crystal; case; functional; remark; mean high-frequency relative permittivity
t-ZrO₂:Lu (P42/nmc) with 18.8% Lu on the cation sublattice and 4.69% charge-compensating V_O on the O sublattice; cell and ions relaxed to zero stress, single Zr₂₆Lu₆O₆₁ SQS cell; r²SCAN; "not checked against measurements; the tetragonal cell is distorted, and is tetragonal only on average; nearer to cubic than to tetragonal"; 4.84
monoclinic (P21/c) HfO2 with Sc on 6.25% of the cation sites and compensating vacancies on 1.56% of the O sites; stress-free, one quasi-random Hf30Sc2O63 cell; PBEsol; not checked against measurements; 4.91
monoclinic P21/c phase of Hf₀.₅Zr₀.₅O₂ with 12.5% substitutional Nb on the cation sublattice, compensated by vacancies on 3.12% of the same sublattice; cell and ions relaxed to zero stress, single Zr₁₄Hf₁₃Nb₄O₆₄ SQS cell; LDA; not checked against measurements; 5.31
P42/nmc Hf₀.₅Zr₀.₅O₂ containing 6.25 cation% Y, compensating O vacancies on 1.56% and further uncompensated O vacancies on 3.12% of the O sites; cell and ions relaxed to zero stress, single Hf₁₅Zr₁₅Y₂O₆₁ SQS cell; LDA; not checked against measurements; 5.81
Hf₀.₅Zr₀.₅O₂:Y,Ce (P21/c monoclinic), Y on 12.5% and Ce on 6.25% of cation sites, compensating vacancies on 3.12% of O sites; cell and ions relaxed to zero stress, single Hf₁₃Zr₁₃Y₄Ce₂O₆₂ SQS cell; r²SCAN; "not checked against measurements; the monoclinic phase is strongly distorted"; 4.65
polar orthorhombic (Pca21) ZrO₂ with C on 3.12% of the cation sites; cell and ions relaxed to zero stress, single Zr₃₁CO₆₄ SQS cell; r2SCAN+rVV10; not checked against measurements; 4.97
t-ZrO₂:Sr (P42/nmc) with 3.12% Sr on the cation sublattice and 1.56% charge-compensating V_O on the O sublattice; in-plane lattice fixed to the polar phase's (001) plane at +1% biaxial strain, most stable orientation of this phase, one Zr₃₁SrO₆₃ special quasirandom structure; r2SCAN+rVV10; "not checked against measurements; the tetragonal cell is distorted, and is tetragonal only on average"; 4.96
t-HfO₂:In (P42/nmc) with 6.25% In on the cation sublattice and 1.56% charge-compensating V_O on the O sublattice; in-plane lattice fixed to the polar phase's (111) plane at -2% biaxial strain, most stable orientation of this phase, one Hf₃₀In₂O₆₃ special quasirandom structure; LDA; "not checked against measurements; the tetragonal cell is distorted, and is tetragonal only on average"; 5.01